First-principles data

Formula; Symmetry; Functional; Bulk modulus K [GPa]
CaCN2; R-3m; r2SCAN; 75
Y2NbVO8; I-4; r2SCAN; 150
Ir3Ge7; Im-3m; r2SCAN; 163
PbBiScO6; P42nm; r2SCAN+rVV10; 165